DFT results

indium gallium oxide (amorphous, 3 In per 1 Ga), In atom (bonded to 6 O at 2.08 to 2.60 Å), pristine structure from quench run 5 by r2SCAN with semicore states (remark: such values missed their lab check, which had only other elements; a learned potential made the glass) => indium-115 quadrupolar coupling C_Q -236 MHz
a-InGaZnO4 (low density, 4.75 g/cc), hydroxyl's H at interstitial H (charge +1) by LAK on r2SCAN geometries (remark: such values missed their lab check, which had only other elements; a learned potential made the glass; some sites aren't minima in HSE06; some sites include a lasting rearrangement of the glass) => ²H nuclear quadrupole coupling constant C_Q (mean absolute value, 33 sites) 0.254 MHz, ²H quadrupole coupling e²qQ/h (C_Q), smallest magnitude among 33 sites 0.111 MHz, maximum magnitude of the ²H quadrupolar coupling constant C_Q over 33 sites 0.313 MHz, SD (1σ) of abs(C_Q) for ²H over 33 sites 0.050 MHz
reaction [Ir(H2O)6]³⁺ + C2H3N3 ⇌ [Ir(C2H3N3)(H2O)5]³⁺ + H2O in aqueous solution, ligand, in any protonation state: 1,2,4-triazole by ωB97M-V/C-PCM//B3LYP-D4 with no outer waters (remark: the same calculation in ωB97M-V/SMD missed its lab check) => log10 of the association constant at 25 °C 15.6
bare (001) surface of monoclinic HfO2, F atom (bonded to W, and to 2 Hf of the surface; one of 2 alike) of intact adsorbed WF6, coverage = 0.95/nm2 by HSE06 ΔSCF on r2SCAN+rVV10 geometries (remark: not checked against measurements; the surface is metastable, as it has a lower form; at best metastable, as a reacted form is lower; a bond of the surface opens) => ΔBE(F 1s) vs. F bonded to W in WF6(g) -1.48 eV